monoclinic CuBSSe in Cc, No. 9, at 16 GPa
functional: vdW-DF3-opt1
calculated electronic band gap: 1.1 eV

monoclinic Mn2Au4Cu3 in C2/m, No. 12
functional: HSE06 hybrid DFT
calculated electronic band gap: 0.0 eV

tetragonal In2GaBP4 in I-42m, No. 121, on the lattice of In2GaBAs4
functional: GGA-PBEsol
polycrystalline shear modulus in the Voigt-Reuss-Hill approximation: 41.80 GPa
E_Hill: 96.90 GPa
stiffness matrix element C11: 87.38 GPa
stiffness matrix element C12: 22.92 GPa
stiffness matrix element C13: 27.16 GPa

CaSrPBr in R3m
functional: PET-OMat-S (machine-learned potential)
ΔHf: -1.6 eV/atom